First-principles data

We ran PBEsol on rescaled r2SCAN geometries on a free-standing 0.56 nm diameter [110] nanowire of Al3Hf (space group I4/mmm) (D022 structure, 8 atoms per repeat, as Al6Hf2) (remark: partly reconstructed from the ideal cut; functionals differ widely on its moments; another spin state competes) and found that its density of states at the Fermi level is 0.874 states/(eV atom).
When a single Mn adatom at an A step (with a square microfacet) of Al(111) is calculated with DFT (PBEsol) (remark: the adatom is metastable, as it's lower once it enters or rearranges the surface), the ΔE(terrace → step foot) is -1.091 eV.
We ran BEEF-vdW on rev-vdW-DF2 geometries on an ordered monolayer of the phosphonic acid C12H27O3P (R-PO(OH)2 → RPO3H* + ½ H2, R = dodecyl) on pristine (111) facet of Pt (molecules packed at 5 per nm², 1 to a cell) (remark: not checked against measurements; includes a rearrangement of the surface) and found that its ΔE_rxn per molecule (vs uncoated surface + gas, negative if favourable) is -0.84 eV.
When the reaction Ni(CH2CHCH2)* + H* → Ni* + CH3CHCH2* on Al-terminated NiAl(100) is calculated with harmonic transition-state theory on RPBE//rev-vdW-DF2 (remark: a lower minimum lies just before the saddle), the log10 of the forward rate constant in site⁻¹ s⁻¹ at 200 °C and unit coverages is -1.1, the log10 of the forward rate constant in site⁻¹ s⁻¹ at 300 °C and unit coverages is 1.4 and the log10 of the forward rate constant in site⁻¹ s⁻¹ at 400 °C and unit coverages is 3.1.
When a surface Zn atom (bonded to 3 O, and to 3 F of the adsorbate; 1.5 Å below the adsorbate-free surface's top heavy atom) beside reacted MoF6 (turned into F6MoO (with O from the slab, on Zn)) on hydroxylated wurtzite ZnO(10-10), with 3.0 terminal OH, 3.0 bridging OH and 3.0 H2O per nm² (coverage 0.75 per nm²) is calculated with PBEsol ΔSCF on r2SCAN+rVV10 geometries (remark: its lab check passed, but had no case like this; its calibration, in a metal, may not carry over; other products may be lower), the Zn 2p3/2 BE (vs. E_vac of the adsorbate-free surface, one-point calibration to experiment) is 1025.73 eV.
We ran HSE06 hybrid DFT on a single oxygen vacancy near the interface between (100)-oriented orthorhombic Hf0.5Zr0.5O2 and the amorphous Al2O3 beneath it (a-Al2O3 side of interface 1, d = 0.0 Å) (remark: one site in one model; a lower structure may be missing; this method missed its lab check) and found that its position of the +2/+1 level above the valence-band top of orthorhombic Hf0.5Zr0.5O2 is 4.23 eV.
We ran r2SCAN with a full core hole on an O atom (neighbours Ga at 1.88 Å (which has 4 O), Ga at 1.98 Å (5 O), In at 2.20 Å (5 O), In at 2.61 Å (5 O); 2.25 Å from the defect) at an O vacancy (charge 0; the missing O was bonded to 3 In and 1 Ga; nearest metals In at 1.7 Å, In at 2.0 Å, In at 2.4 Å, Ga at 2.4 Å and Ga at 3.4 Å) in amorphous InGaO_x (In/Ga = 1/1) (remark: such values missed their lab check; a learned potential made the glass) and found that its O K-edge absorption onset shift relative to the same atom without the defect is -0.42 eV and its O K-edge NEXAFS centroid shift referenced to the same atom without the defect is -0.57 eV.
When the band of the antisymmetric N-H stretch of NH2 bonded to two Ru (one mode per cell) at the reacting site after the step NH3 → NH2* + H* (NH3 dissociates at a bond to H) on pristine Ru(0001) slab (1.0 nm² per periodic cell) is calculated with rev-vdW-DF2 (remark: not checked against measurements; the product may have lower forms), the surface-normal component of the infrared intensity per cell is 0.1 km/mol.
When an Y-for-Zr substitution paired with a Ga-for-Hf substitution (Y(Zr)–Ga(Hf)) in ordered Hf0.5Zr0.5O2 (space group Pc, #7) (polar orthorhombic phase, Hf and Zr in alternate (001) planes, charge -1, spin 1/2, about C1 symmetry, nucleus: Hf with 7 O at 2.03 to 2.29 Å, 2.29 Å from the atom with the most spin) is calculated with DD-PBE0 on HSE06 geometries (remark: this charge is never the stable one; the isotropic part lacks core polarization), the ¹⁷⁷Hf isotropic hyperfine parameter a_iso is -14.8 MHz and the dipolar ¹⁷⁷Hf hyperfine coupling constant T (A∥ = a_iso + 2T) is -0.51 MHz.
When a wurtzite-phase Al0.86B0.14N (0001) layer between two grounded N-terminated MoN (0001) contacts (8 cation planes thick, ordered alloy with zigzag chains of the rarer cation, NiAs-type MoN strained to fit the film, abrupt single-domain model, at the interface that the polarization points away from) is calculated with r2SCAN+rVV10 (remark: not checked against measurements; the electrode is strained by up to 6.4%; an electrode reconstructed), the interface distance d from the film's terminal cations to the electrode's first atomic layer is 2.03 Å, the rumpling of the electrode's first atomic plane is 0.21 Å, the areal charge density σ of the nearer electrode half from Bader analysis is -3.17 e/nm², the Bader atomic charge averaged over the film's outermost N atoms is -1.66 e and the height of the film's outermost N atom relative to its last cation plane is 0.63 Å.
We ran DFT (PBEsol) on an isolated Fe adatom at the A step of stepped Au(111) (square microfacet) (remark: the same calculation in r2SCAN+rVV10 missed its lab check on barriers; the adatom is metastable, as it's lower once it enters or rearranges the surface) and found that its upper-terrace diffusion barrier (hopping) is 0.102 eV, its migration barrier along the step bottom, by hopping is 0.673 eV, its hopping barrier for interlayer transport down the step, measured from the upper-edge site is 0.576 eV, its step-edge (Ehrlich–Schwoebel) barrier for interlayer hopping, descent saddle minus terrace saddle is 0.408 eV, its activation energy for step descent via the exchange mechanism, starting at the upper edge is 0.040 eV and its Ehrlich–Schwoebel barrier for exchange (step-descent saddle energy minus terrace saddle energy) is -0.128 eV.
We ran r2SCAN meta-GGA on Fe at the Σ3 (112)[1-10] symmetric tilt grain boundary in fcc Cu (substituting for Cu 2.5 Å from the boundary plane, one solute atom per 0.63 nm²) (remark: this method missed its lab check) and found that its ΔE_seg (bulk Cu substitutional reference, negative = exothermic segregation) is 0.00 eV.
We ran rev-vdW-DF2 on the band of the antisymmetric Hf-O stretch of OH bonded to Hf (mixed with the bend of OH bonded to Hf; the higher in wavenumber of 2 such; one mode per cell) at the reacting site before the step O-H* + O-Hf(OH)3* → (O)2Hf(OH)2* + H2O (earlier: HfCl4 binds at O-H and loses Cl as HCl, then H2O replaces the grafted group's Cl with OH, releasing HCl (three times)) on hydroxylated (0001) surface of α-Al2O3 at a bridging OH coverage of 15.3 nm⁻² (1.4 nm² per periodic cell) (remark: such values missed their lab check in r2SCAN+rVV10) and found that its harmonic normal-mode frequency is 578 1/cm.
We ran HSE06 hybrid DFT on a Si-for-Ga substitution paired with a Li-for-Ga substitution (Si(Ga)–Li(Ga)) in wurtzite GaN (space group P6_3mc, #186) (charge +1, spin 1, about C1 symmetry, nucleus: N with 3 Ga at 1.94 to 1.95 Å and 1 Li at 2.31 Å, with the most spin, mean of 2 alike) and found that its local p-channel spin population (PAW-sphere projection) is 0.504 electrons.
We ran optB88-vdW//rev-vdW-DF2 on MoF2(a) + H(a) → MoF(a) + HF(a) on Mo5Si3(110) (Si-terminated) (remark: the same calculation in rev-vdW-DF2 missed its lab check; the saddle is only one stage's, and another may be higher; DFT didn't follow the whole path) and found that its activation barrier with respect to the separately adsorbed reactants is 1.25 eV.
When the reaction PH2* → PH* + H* (decomposition of an adsorbed fragment; the group's H moves to a surface Si atom that is two bonds from its site) at the two atoms of one dimer (Si-PH2 and Si-H) on otherwise clean Si(001)-(2×1) with one C substituent in the nearest equivalent top site unbonded to the site (in-plane supercell area 2.36 nm²) is calculated with HSE06-D3(BJ)//r2SCAN+rVV10 (remark: not checked against measurements; a bare dimer is flat rather than buckled in some state), the energy of the products relative to the reactants is 0.30 eV and the reaction energy for forming the product at the most favourable site found is -0.41 eV.